First-principles data

r²SCAN predicts that NbAu5 (Cmmm) (+1% equibiaxial strain in (001)) has a longest Nb bond length in the first coordination shell of 2.974 Å and a (001) out-of-plane strain of -1.558 %.

GGA-PBEsol gives Zr4NiPdP2 (Pm) a volume of 17 Å^3/atom.

r²SCAN predicts that Cs2PbTe2 (Ibam) (remark: doubtful) has an average electron effective mass of 1.32 m_0.

r²SCAN predicts that Au2Sn3Pb (P42/mcm) has a total-energy difference E − E(ordered Pn-3m) of -9.738 meV/atom.